Simulation summary

Within r2SCAN, Fe2CuNi5 in Pmmm, No. 47 (biaxial ε_∥ = -0.5%, (001) plane) is found to have a mean density of states in a window of roughly ±0.2 eV centred on E_F of 0.531 states/eV per atom, a spin polarization near E_F of -49.96 % and a maximum spin magnetic moment on a single atom of 3.220 μ_B.

Within PBEsol, Ag2HgO2 in I4/mmm, No. 139 is found to have a mean density of states in a window of roughly ±0.2 eV centred on E_F of 0.283 states/eV per atom.

Fe5Co3Ni2 in P4/mmm, No. 123 was studied in PBE, where its mean density of states in a window of roughly ±0.2 eV centred on E_F equals 1.043 states/eV per atom, its spin polarization near E_F equals -70.94 % and its maximum spin magnetic moment on a single atom equals 2.680 μ_B.

Cd2AsI in P3m1, No. 156 was studied in r2SCAN, where its mean density of states in a window of roughly ±0.2 eV centred on E_F equals 0.078 states/eV per atom.

HfTa2VSi4 in Pmm2, No. 25 was studied in PBEsol, where its mean density of states in a window of roughly ±0.2 eV centred on E_F equals 0.452 states/eV per atom.

orthorhombic tungsten diphosphide was studied in PBEsol, where its mean density of states in a window of roughly ±0.2 eV centred on E_F equals 0.182 states/eV per atom and its energy difference ΔE with respect to the C2/m phase equals -6.56 meV atom⁻¹.

AuCu3-type YIn3 in Pm-3m was studied in LDA (VWN) (remark: doubtful), where its mean density of states in a window of roughly ±0.2 eV centred on E_F equals 0.467 states/eV per atom and its Fermi-surface average of v_F equals 6.688 10⁵ m/s.

Within AM05, OsNi2Si in Fm-3m (on the lattice of FeNi2Si) is found to have a mean density of states in a window of roughly ±0.2 eV centred on E_F of 0.933 states/eV per atom, a Fermi-surface average of v_F of 2.196 10⁵ m/s and a maximum spin magnetic moment on a single atom of 0.000 μ_B.

ordered CdSe0.5Te0.5 in P-6m2, No. 187 (under 3 GPa pressure) was studied in PBE, where its mean density of states in a window of roughly ±0.2 eV centred on E_F equals 0.150 states/eV per atom and its Fermi-surface average of v_F equals 3.950 10⁵ m/s.

Within PBEsol, GeSiCSn in Pmm2 (at 3 GPa) is found to have a mean density of states in a window of roughly ±0.2 eV centred on E_F of 0.254 states/eV per atom and a Fermi-surface average of v_F of 8.560 10⁵ m/s.

Within r2SCAN+rVV10, CdSiAsCl in P3m1, No. 156 (remark: doubtful) is found to have a mean density of states in a window of roughly ±0.2 eV centred on E_F of 0.171 states/eV per atom.

SnPtSe4 in P-3m1 (-1.5% biaxial strain in the (0001) plane, other dimensions held) was studied in rVV10, where its mean density of states in a window of roughly ±0.2 eV centred on E_F equals 0.173 states/eV per atom, its strain energy per atom equals 5.738 meV atom⁻¹ and its average of the two in-plane principal stresses (tension taken as positive) equals -2.629 GPa.

Within PBE, indium(III) nitride in P-6m2, No. 187 is found to have a mean density of states in a window of roughly ±0.2 eV centred on E_F of 0.202 states/eV per atom, a Fermi-surface average of v_F of 4.042 10⁵ m/s and a ΔE relative to the WZ phase of 574.8 meV atom⁻¹.

Within PBEsol, SrTiO2 in R3m is found to have a mean density of states in a window of roughly ±0.2 eV centred on E_F of 0.636 states/eV per atom, a Fermi-surface average of v_F of 2.319 10⁵ m/s, a spin polarization near E_F of -12.11 % and a maximum spin magnetic moment on a single atom of 0.313 μ_B.

Within PBEsol, VTaO4 in Cmmm (at 20 GPa) is found to have a mean density of states in a window of roughly ±0.2 eV centred on E_F of 0.544 states/eV per atom, a spin polarization near E_F of 85.63 % and a maximum spin magnetic moment on a single atom of 1.552 μ_B.

NbTi3Si4 in Pmmm, No. 47 was studied in SCAN, where its mean density of states in a window of roughly ±0.2 eV centred on E_F equals 0.521 states/eV per atom.